## tetragonal ThCoSi3 (space group I4mm)
DFT (r2SCAN) results
formation enthalpy: -0.64 eV per atom

## Ca2ZrO4 (space group Pbam)
r²SCAN+rVV10 results
formation enthalpy: -3.55 eV per atom

## tetragonal Zn4BeS5 (space group I-4)
r²SCAN+rVV10 results
formation enthalpy: -1.02 eV per atom

## tetragonal Th2AlC2 (space group I4/mmm)
DFT (r2SCAN) results
formation enthalpy: -0.47 eV per atom

## tetragonal NdMgAsO (space group P4/nmm)
r²SCAN+rVV10 results
formation enthalpy: -2.19 eV per atom

## Sm4InSe2 (space group Cmcm)
r²SCAN+rVV10 results
formation enthalpy: -1.40 eV per atom

## TbMnO3 (space group Pnma)
r²SCAN+U results
formation enthalpy: -3.06 eV per atom

## orthorhombic Ca3CrN3 (space group Cmcm)
DFT (r2SCAN) results
formation enthalpy: -1.09 eV per atom